DFT results

1. NbTe2H (R3m): RPA@r2SCAN formation enthalpy -0.52 eV atom⁻¹
2. ordered Cd0.5Mg0.5Se0.5Te0.5 (I212121): r2SCAN+D3(BJ)-ATM formation enthalpy -0.93 eV atom⁻¹
3. Zn4Si (I-42m): hybrid DFT (HSE06) formation enthalpy 0.30 eV atom⁻¹
4. mitrofanovite Pt3Te4 (R-3m): hybrid DFT (HSE06) (remark: doubtful: it includes the strain energy of another functional's geometry) formation enthalpy -0.28 eV atom⁻¹
5. LaAgPdIn (R3m): DFT (LDA) (remark: doubtful: it includes the strain energy of another functional's geometry) formation enthalpy -0.52 eV atom⁻¹
6. Sn2Ir4Cu3 (P-3m1): hybrid DFT (HSE06) formation enthalpy -0.03 eV atom⁻¹
7. OsSc2In3 (P4/mmm): DFT (PBEsol) formation enthalpy -0.30 eV atom⁻¹
8. ordered Pb2HgSe2Te0.5S0.5 (Cm): r2SCAN+rVV10 formation enthalpy -0.36 eV atom⁻¹